[PBEsol] Zr₂BS MAX phase: V/N = 16.0 Å3/atom
[r2SCAN+rVV10] dysprosium disulfide (No. 14): V/N = 19.8 Å3/atom
[r2SCAN] Lu₅Zr₂TiN₈ (No. 12): V/N = 12.4 Å3/atom
[r2SCAN+rVV10] DyTa₃Se₆ (No. 182): V/N = 22.3 Å3/atom
[r2SCAN+rVV10] Sr5BiS2F9 (P4mm): V/N = 17.8 Å3/atom
[r2SCAN] KNaAu₄ (No. 216): V/N = 21.2 Å3/atom
[r2SCAN+rVV10] GePo (No. 160): V/N = 29.4 Å3/atom
[r2SCAN] Na₄NiPtO₄ (No. 47): V/N = 12.8 Å3/atom
[r2SCAN+rVV10] Mg₂TeS (No. 122): V/N = 27.4 Å3/atom
[r2SCAN] Ir₆Sn₅Bi (No. 157): V/N = 20.0 Å3/atom
[r2SCAN] Sc3Ge2Se3 (I4/mmm): V/N = 20.7 Å3/atom
[r2SCAN] Ge₅S₆ (No. 216): V/N = 27.2 Å3/atom
[r2SCAN+rVV10] Ba2TiNbO6 (Fm-3m): V/N = 13.2 Å3/atom
[r2SCAN] KNaGdScS4 (P21/m): V/N = 23.1 Å3/atom
[r2SCAN] La₃AlTiTe₇ (No. 173): V/N = 32.2 Å3/atom
[HSE06+D3] Ga₂As₂H₂ICl (No. 156): V/N = 22.2 Å3/atom
[r2SCAN] Ca₂La₃Nb₃O₁₄ (No. 1): V/N = 14.0 Å3/atom
[r2SCAN] Sc₈Hf₃TaN₁₂ (No. 5): V/N = 11.3 Å3/atom
[PBEsol] HfTa6Al (Pm-3): V/N = 17.8 Å3/atom
[r2SCAN+rVV10] CaMg₂Sn₂ (No. 164): V/N = 27.9 Å3/atom
[r2SCAN+U] Ni₃PdPt₂O₉ (No. 147): V/N = 10.5 Å3/atom
[r2SCAN] FeNiB₂ (No. 31): V/N = 7.9 Å3/atom
[r2SCAN] KSrBiTeO₆ (No. 4): V/N = 14.7 Å3/atom
[r2SCAN] Al6Ge4O15 (R3): V/N = 11.0 Å3/atom